Calculated properties

Crystal  Space group  Theory  Result
Co3Ni2Rh2  C2/m  DFT (r2SCAN)  minimum cobalt–nickel bond distance d_min 2.44 Å; minimum cobalt–rhodium bond distance d_min 2.54 Å
NiPuS3Sr  Cmcm  DFT (r2SCAN)  minimum nickel–sulfur bond distance d_min 2.28 Å; minimum plutonium–sulfur bond distance d_min 2.71 Å; minimum strontium–sulfur bond distance d_min 2.98 Å
Hf3Zn4Ga2  C2/m  DFT (r2SCAN)  dNN(Zn–Zn) 2.42 Å; minimum zinc–gallium bond distance d_min 2.47 Å; minimum hafnium–zinc bond distance d_min 2.89 Å
LaSn3  P63/mmc  DFT (r2SCAN)  dNN(Sn–Sn) 3.10 Å; minimum lanthanum–tin bond distance d_min 3.41 Å